formula & symmetry & system & theory & result \\
\hline
ordered W0.5Mo0.5N & #156 & P incorporated on the N sublattice (next to 1 Mo and 3 W), 1/18 substitution & DFT-PBEsol & a-axis lattice constant 2.941 angstrom; unit-cell edge length c 6.279 angstrom; avg. dopant–NN distance (4 neighbors) 2.416 angstrom; atomic volume change ΔΩ/Ω0 1.975 % \\
TiMoSi2 & #31 & - & WC & density of electronic states g(E) within roughly 0.2 eV on either side of the Fermi level 0.497 states/eV per atom \\
MoN & P63/mmc & Bi substituting for Mo (site 2 of 2), 1 in 16 & DFT-PBE & a-axis lattice constant 2.888 angstrom; unit-cell edge length c 11.62 angstrom; avg. dopant–NN distance (6 neighbors) 2.435 angstrom; atomic volume change ΔΩ/Ω0 3.789 % \\
wurtzite InN & - & (11-20) surface plane, 7.2 Å thin film & DFT-PBE & ⟨dNN⟩ 2.121 angstrom; distance between the top and bottom atomic planes of the slab 5.456 angstrom; separation of the closest pair of atoms 2.084 angstrom \\